Simulation summary

- delta-dinickel silicide, neutral nickel-on-silicon antisite (Ni_Si), 24-atom simulation cell: PBEsol mean outward NN displacement Δr around the defect 0.039 Å, maximum host-atom displacement 0.127 Å
- orthorhombic TaTiO4 in Cmmm, neutral titanium vacancy (V_Ti), 24-atom simulation cell: PBEsol mean outward NN displacement Δr around the defect 0.165 Å, maximum host-atom displacement 0.221 Å
- trigonal AlScYN3 in P3m1, neutral scandium vacancy (V_Sc), 24-atom simulation cell: PBE mean outward NN displacement Δr around the defect 0.124 Å, maximum host-atom displacement 0.168 Å
- orthorhombic NbTiHfN3 in Imm2, neutral hafnium vacancy (V_Hf), 30-atom simulation cell: PBEsol mean outward NN displacement Δr around the defect 0.045 Å, maximum host-atom displacement 0.193 Å
- MgHgTe2 in R3m, neutral Te vacancy (next to 1 Hg and 3 Mg), 28-atom cell: r²SCAN mean outward NN displacement Δr around the defect -0.187 Å, maximum host-atom displacement 1.938 Å
- trigonal TiZrHfN3 in P3m1, neutral nitrogen vacancy (V_N) (next to 3 Hf and 3 Ti), 24-atom simulation cell: PBEsol mean outward NN displacement Δr around the defect 0.051 Å, maximum host-atom displacement 0.081 Å
- trigonal ordered CdSe0.5Te0.5 in P3m1, neutral tellurium vacancy (V_Te), biaxially strained by +1.5% in the (0001) plane, cell of 36 atoms: PBE mean outward NN displacement Δr around the defect -0.338 Å, maximum host-atom displacement 0.776 Å
- 2H-WSe2 in P63/mmc, neutral Se vacancy, 24-atom cell: PBE+D3(BJ) mean outward NN displacement Δr around the defect -0.079 Å, maximum host-atom displacement 0.098 Å
- triclinic Ga6N3P2As in P1, neutral gallium vacancy (V_Ga) (site 1 of 6), 24-atom simulation cell: PBEsol mean outward NN displacement Δr around the defect -0.376 Å, maximum host-atom displacement 0.486 Å
- kesterite-type CZTS, neutral tin vacancy (V_Sn), 32-atom simulation cell: r²SCAN mean outward NN displacement Δr around the defect -0.063 Å, maximum host-atom displacement 0.169 Å
- SnGeO4 in Pmn21, neutral O vacancy (next to 3 Sn), 24-atom cell: PBEsol mean outward NN displacement Δr around the defect -0.032 Å, maximum host-atom displacement 0.110 Å
- monoclinic Zn2Li3SbO6 in C2/m, neutral lithium vacancy (V_Li) (site 1 of 2), 36-atom simulation cell: PBE mean outward NN displacement Δr around the defect 0.083 Å, maximum host-atom displacement 0.173 Å
- HfZr in P-6m2, neutral Hf vacancy, 36-atom cell: PBE mean outward NN displacement Δr around the defect -0.008 Å, maximum host-atom displacement 0.031 Å
- monoclinic Sn4S5TeSe2 in Cm, neutral selenium-on-sulfur antisite (Se_S) (site 3 of 4), 24-atom simulation cell: r²SCAN mean outward NN displacement Δr around the defect 0.015 Å, maximum host-atom displacement 0.022 Å
- orthorhombic Al2InPAs2 in Imm2, neutral aluminum vacancy (V_Al) (next to 2 As and 2 P), 30-atom simulation cell: PBE mean outward NN displacement Δr around the defect -0.078 Å, maximum host-atom displacement 0.123 Å
- rhombohedral HfTiCN in R3m, neutral nitrogen vacancy (V_N), 28-atom simulation cell: PBEsol mean outward NN displacement Δr around the defect 0.073 Å, maximum host-atom displacement 0.108 Å
- tetragonal Ni2CoRuSi8 in P4/mmm, neutral nickel vacancy (V_Ni), 24-atom simulation cell: PBE mean outward NN displacement Δr around the defect -0.023 Å, maximum host-atom displacement 0.276 Å
- Cu2CdSnO4 in P312, neutral Cu vacancy, 24-atom cell: PBEsol mean outward NN displacement Δr around the defect 0.083 Å, maximum host-atom displacement 0.145 Å
- hexagonal MoSiC2 in P63mc, neutral carbon vacancy (V_C) (next to 3 Mo and 1 Si), 32-atom simulation cell: PBEsol mean outward NN displacement Δr around the defect -0.008 Å, maximum host-atom displacement 0.436 Å
- tetragonal Mo2Zr in I41/amd, neutral zirconium-on-molybdenum antisite (Zr_Mo), biaxially strained by -0.8% in the (001) plane, cell of 24 atoms: PBEsol mean outward NN displacement Δr around the defect 0.046 Å, maximum host-atom displacement 0.055 Å
- trigonal SnSi5 in P3m1, neutral silicon vacancy (V_Si) (site 4 of 5), 24-atom simulation cell: PBEsol mean outward NN displacement Δr around the defect -0.494 Å, maximum host-atom displacement 1.368 Å
- tetragonal CuMgSb in I-4m2, neutral copper-on-antimony antisite (Cu_Sb), biaxially strained by -1.5% in the (001) plane, cell of 24 atoms: PBEsol mean outward NN displacement Δr around the defect -0.002 Å, maximum host-atom displacement 0.126 Å
- InGaP2 in Pm, neutral In vacancy (site 2 of 3), 24-atom cell: PBEsol mean outward NN displacement Δr around the defect -0.243 Å, maximum host-atom displacement 0.387 Å
- tetragonal ordered In0.5Ga0.5N in P-4m2, neutral gallium-on-indium antisite (Ga_In), 32-atom simulation cell: PBE mean outward NN displacement Δr around the defect -0.156 Å, maximum host-atom displacement 0.156 Å